According to HSE06 hybrid DFT, WTiSiGe3 [Amm2, no. 38] (remark: doubtful: it includes the strain energy of another functional's geometry) has an energy of formation of -0.2 eV per atom.
At the DFT-LDA level, ScGa2N3 [Imm2, no. 44] (remark: doubtful: it includes the strain energy of another functional's geometry) shows an energy of formation of -1.0 eV per atom.
According to r2SCAN+rVV10, TaFeCoSi [F-43m, no. 216] has an energy of formation of -0.4 eV per atom.
According to RPA@r2SCAN, Ga3BN2P2 [P3m1, no. 156] has an energy of formation of -0.3 eV per atom.
At the r2SCAN meta-GGA level, Ba2Ga2Al2Se5S3 [P1, no. 1] shows an energy of formation of -1.5 eV per atom.
According to GGA-PBEsol, Rb2LaBiTe3S [Pm] has an energy of formation of -1.1 eV per atom.
According to PET-MAD-S 1.6 (machine-learned potential), Pb4P2IBr [P2/m] has an energy of formation of -0.5 eV per atom.
According to BEEF-vdW, Hf3NbPd8 [Immm, no. 71] has an energy of formation of -0.7 eV per atom.
According to DFT-LDA, ScInS2 [P6_3/mmc, no. 194] has an energy of formation of -1.5 eV per atom.
According to r2SCAN meta-GGA, Ca2MnO3 [Immm, no. 71] has an energy of formation of -2.8 eV per atom.
According to r2SCAN meta-GGA, HfTaB4 [P6/mmm, no. 191] has an energy of formation of -0.9 eV per atom.
At the r2SCAN meta-GGA level, Ba3Sn2O7 [Cmmm, no. 65] shows an energy of formation of -2.5 eV per atom.